Simulation summary

GGA-PBE gives Ge2 Pb1 Si1 (space group R3m) a volume per atom of 27.3 Å3/atom.
GGA-PBE gives Hf1 S2 Se2 Sn1 (space group P-3m1) (keeping the SnPtS$_2$Se$_2$ lattice) a mean density of states in a window of roughly ±0.2 eV centred on E$_F$ of 0.062 states/eV per atom.